Simulation summary

Crystal, Space group, System, Theory, Result
trigonal AlGa2N3, No. 156, "P3m1-ordered, unlike-pair fraction 33%", PET-OMat-S+D3(BJ) (machine-learned potential), atomic volume 11.1 Å3/atom
rhombohedral CdMgS5Zn3, No. 160, -, MACE-MPA-0+D3(BJ) (machine-learned potential), C44 16.59 GPa; Poisson's ratio (Voigt–Reuss–Hill average) 0.355; aggregate compressional wave velocity VP 5.040 km/s; transverse sound velocity vt of the polycrystalline aggregate 2.389 km/s; θD^el 289.4 K